According to DFT-PBEsol, HfZr2TiN4 [#156] has a lowest optical phonon at the zone centre (negative if imaginary) of 103.0 cm⁻¹.

According to SevenNet-l3i5 (machine-learned potential), VMnFeCo [F-43m] has a lowest optical phonon at the zone centre (negative if imaginary) of 124.6 cm⁻¹.